DFT results

rubidium metaborate [R-3c] | r²SCAN | calculated band gap 4.6 eV
W3Ta5 [P4/mmm] | r²SCAN | volume 17 Å³ per atom
TlAu2Sc2 [P4/mbm], (111)-oriented surface | r2SCAN+rVV10 | work function 3.8 eV
ZrSiO4 [I41/amd] | G0W0@r2SCAN | calculated excess of the least direct gap over the band gap by G0W0, before the exciton 0.28 eV
Bi2Sn5In2 [C2/m], (40-1)-oriented surface | r2SCAN+rVV10 (remark: perhaps lowered by a distortion) | surface energy 0.3 J/m²
Ti4Sr3BaO12 [I4mm] | r2SCAN for the defects, against the other code's G0W0 band edges | p-type doping limit above G0W0's valence-band top 1.12 eV | n-type doping limit below G0W0's conduction-band bottom -0.98 eV
SnHg8Mg7O16 [C2/m] | r2SCANh | net magnetic moment 0.0 μB per atom
Zr4BN3 [R-3m] | r²SCAN | net magnetic moment 0.0 μB per atom